DFT results

Q: What does B3LYP-D4/C-PCM give for the second transition state in the aqueous cleavage of the Si-Si bond of Si(NH2)3-SiH3 (a cluster model of silicon-rich nitride) by HF2⁻ (3 further explicit waters, etchant at 1 mol/L, associative path; at this point: Si-F forms)?
A: The Si–Si_LG distance (LG: leaving group) is 2.362 Å, the imag. freq. (abs. value) is 123 1/cm, the Si-F distance (forming bond) is 2.342 Å and the bond angle between the attacking and departing groups is 72 °.

Q: What does B3LYP-D4/C-PCM give for the second intermediate in the aqueous cleavage of the Si-Si bond of SiF3-SiH(SiH3)2 (a cluster model of silicon) by OH⁻ (3 further explicit waters, etchant at 1 mol/L, associative path; at this point: with the bond broken and a new group on the center)?
A: The Si–Si_LG distance (LG: leaving group) is 4.463 Å, the new Si–O bond length is 1.577 Å and the angle between the newly bound group and the leaving group at the reaction center is 74 °.

Task: estimate the B3LYP-D4/C-PCM result for the intermediate in the aqueous oxidation of the Si-Si bond of SiF2-Si on an edge of a ten-atom cage cut from silicon and capped with H, as on a (100) face (a cluster model of silicon) by H2O2 with F⁻ (3 further explicit waters, etchant at 1 mol/L, its parts already together, multistep oxidation; at this point: adduct).
Answer: Si–Si_LG distance (LG: leaving group) 2.356 Å

Q: What does B3LYP-D4/C-PCM give for the intermediate in the aqueous oxidation of the Si-Si bond of SiF3-SiH3 (a cluster model of silicon) by H2O2 with HF (3 further explicit waters, etchant at 1 mol/L, its parts already together, multistep oxidation; at this point: adduct)?
A: The Si–Si_LG distance (LG: leaving group) is 2.360 Å, the new Si–O bond length is 1.791 Å and the angle between the newly bound group and the leaving group at the reaction center is 87 °.

Task: estimate the B3LYP-D4/C-PCM result for the second intermediate in the aqueous cleavage of the Si-Si bond of Si(OH)3-Si(GeH3)3 (a cluster model of SiGe) by HF (3 further explicit waters, etchant at 1 mol/L, associative path; at this point: with the bond broken and a new group on the center).
Answer: Si–Si_LG distance (LG: leaving group) 4.105 Å, new Si–F bond length 1.602 Å and angle between the newly bound group and the leaving group at the reaction center 152 °

Q: What does B3LYP-D4/C-PCM give for the first transition state in the aqueous oxidation of the Si-Si bond of SiH(SiH3)(OH)-SiH3 (a cluster model of silicon) by H2O2 with F⁻ (3 further explicit waters, etchant at 1 mol/L, its parts already together, multistep oxidation; at this point: Si-O forms and H transfer)?
A: The Si–Si_LG distance (LG: leaving group) is 2.350 Å, the imag. freq. (abs. value) is 55 1/cm, the Si-O distance (forming bond) is 2.444 Å and the bond angle between the attacking and departing groups is 81 °.

Task: estimate the ωB97X-D3(BJ) result for the reactant complex (RC) of the oxidative addition IrCl3(g) + Si2H6(g) → Ir(SiH3)2Cl3(g) (triplet).
Answer: interatomic distance for the Si–Si bond that undergoes cleavage 2.45 Å, Mayer BO for the Si-Si bond that undergoes cleavage 0.72, internuclear distance R(Ir–Si) for the shorter bond formed on going from reactants to products 2.31 Å, Mayer BO of the shorter Ir-Si bond created by the reaction 0.68, Ir–Si distance for the longer bond formed in the reaction 2.62 Å and Ir–Si bond order (Mayer) for the longer of the bonds formed in the reaction 0.41

Task: estimate the B3LYP-D4/C-PCM result for the second transition state in the aqueous cleavage of the Si-Si bond of SiHF-Si on an edge of a ten-atom cage cut from silicon and capped with H, as on a (100) face (a cluster model of silicon) by NH2O⁻ (3 further explicit waters, etchant at 1 mol/L, associative path; at this point: Si-O forms and H transfer).
Answer: Si–Si_LG distance (LG: leaving group) 2.433 Å, imag. freq. (abs. value) 588 1/cm, Si-O distance (forming bond) 2.064 Å and bond angle between the attacking and departing groups 91 °

Task: estimate the B3LYP-D4/C-PCM result for the first-formed intermediate of Si-Si bond scission in Si(OH)3-SiH2F (cluster model of silicon) by HF2⁻ in aqueous solution (3 further explicit waters, etchant at 1 mol/L, associative path; at this point: adduct).
Answer: Si–Si_LG distance (LG: leaving group) 2.338 Å, new Si–F bond length 1.819 Å and angle between the newly bound group and the leaving group at the reaction center 80 °

Q: What does B3LYP-D4/C-PCM give for the second intermediate in the aqueous cleavage of the Si-Si bond of Si(OH)3-SiH2PH2 (a cluster model of phosphorus-doped silicon) by HF (3 further explicit waters, etchant at 1 mol/L, associative path; at this point: with the bond broken and a new group on the center)?
A: The Si–Si_LG distance (LG: leaving group) is 4.116 Å, the new Si–F bond length is 1.609 Å and the angle between the newly bound group and the leaving group at the reaction center is 152 °.

Task: estimate the B3LYP-D4/C-PCM result for the intermediate in the aqueous cleavage of the Si-Si bond of SiH3-SiH3 (a cluster model of silicon) by F⁻ (no further explicit waters, etchant at 1 mol/L, associative path; at this point: adduct).
Answer: Si–Si_LG distance (LG: leaving group) 2.486 Å, new Si–F bond length 1.800 Å and angle between the newly bound group and the leaving group at the reaction center 180 °

Q: What does B3LYP-D4/C-PCM give for the transition state in the aqueous oxidation of the Si-Si bond of SiH(OH)2-SiH3 (a cluster model of silicon) by H2SO5 (3 further explicit waters, etchant at 1 mol/L, its parts already together, one-step oxidation; at this point: 2 Si-O bonds form, Si-Si breaks, O-O breaks and 3 H transfers)?
A: The Si–Si_LG distance (LG: leaving group) is 2.360 Å, the imag. freq. (abs. value) is 486 1/cm, the Si-O distance (forming bond) is 2.068 Å and the bond angle between the attacking and departing groups is 82 °.

Q: What does ωB97X-D3(BJ) give for the gas-phase reaction Mo(MeCp)(CO)(NO) + Si(OH)3(Si(OH)3) → Mo(Si(OH)3)2(MeCp)(CO)(NO) (second reactant: a molecular model of an oxygen vacancy, which is an Si-Si bond; surface modeled: silica)?
A: The product-state d_Si–Si of the scissile bond after cleavage is 2.97 Å, the product-state Si–Si bond order from Mayer analysis (bond broken in the reaction) is 0.16, the Mo-Si distance of the shorter new bond in the product is 2.52 Å, the Mayer bond order between Mo and Si for the shorter new bond in the product is 0.74, the interatomic distance of the longer new Mo-Si bond in the product is 2.54 Å and the Mayer bond index of the longer new Mo–Si bond in the product is 0.80.

Q: What does B3LYP-D4/C-PCM give for the intermediate in the aqueous oxidation of the Si-Si bond of SiH(SiH3)F-SiH3 (a cluster model of silicon) by H2O2 with NH3 (3 further explicit waters, etchant at 1 mol/L, its parts already together, multistep oxidation; at this point: adduct)?
A: The Si–Si_LG distance (LG: leaving group) is 2.357 Å, the new Si–O bond length is 1.887 Å and the angle between the newly bound group and the leaving group at the reaction center is 92 °.

Q: What does B3LYP-D4/C-PCM give for the second transition state in the aqueous cleavage of the Si-Si bond of SiH2(NH2)-SiH3 (a cluster model of silicon-rich nitride) by HF (3 further explicit waters, etchant at 1 mol/L, associative path; at this point: Si-O forms) (remark: a structure keeps a stray imaginary mode)?
A: The Si–Si_LG distance (LG: leaving group) is 2.396 Å, the imag. freq. (abs. value) is 36 1/cm, the Si-O distance (forming bond) is 2.654 Å and the bond angle between the attacking and departing groups is 88 °.

Q: What does B3LYP-D4/C-PCM give for the sixth intermediate in the aqueous oxidation of the Si-Si bond of SiF3-SiF3 (a cluster model of silicon) by H2O2 (3 further explicit waters, etchant at 1 mol/L, multistep oxidation; at this point: adduct)?
A: The Si–Si_LG distance (LG: leaving group) is 2.393 Å, the new Si–O bond length is 1.701 Å and the angle between the newly bound group and the leaving group at the reaction center is 77 °.

Q: What does B3LYP-D4/C-PCM give for the second intermediate of Si-Si bond cleavage by NH2O⁻ in water, computed on the SiH(OH)2-SiH3 cluster model of silicon (3 further explicit waters, etchant at 1 mol/L, associative path; at this point: with the bond broken and a new group on the center)?
A: The Si–Si_LG distance (LG: leaving group) is 5.255 Å.

Q: What does B3LYP-D4/C-PCM give for the third transition state in the aqueous cleavage of the Si-Si bond of Si(SiH3)(OH)2-SiH3 (a cluster model of silicon) by F⁻ (4 further explicit waters, etchant at 1 mol/L, associative path; at this point: H transfer)?
A: The Si–Si_LG distance (LG: leaving group) is 4.120 Å and the imag. freq. (abs. value) is 928 1/cm.

Task: estimate the B3LYP-D4/C-PCM result for the second transition state in the aqueous oxidation of the Si-Si bond of SiH(OSiH3)(SiH3)-SiH3 (a cluster model of silicon's native oxide) by H2O2 with HF (3 further explicit waters, etchant at 1 mol/L, its parts already together, multistep oxidation; at this point: Si-O forms, Si-Si breaks, O-O breaks and 2 H transfers).
Answer: Si–Si_LG distance (LG: leaving group) 2.436 Å and imag. freq. (abs. value) 512 1/cm

Task: estimate the B3LYP-D4/C-PCM result for the second transition state in the aqueous oxidation of the Si-Si bond of SiH-Si at a corner of a ten-atom cage cut from silicon and capped with H, as on a (111) face (a cluster model of silicon) by peracetic acid with HF (3 further explicit waters, etchant at 1 mol/L, its parts already together, multistep oxidation; at this point: Si-O forms, Si-Si breaks, O-O breaks and H transfer).
Answer: Si–Si_LG distance (LG: leaving group) 2.414 Å and imag. freq. (abs. value) 402 1/cm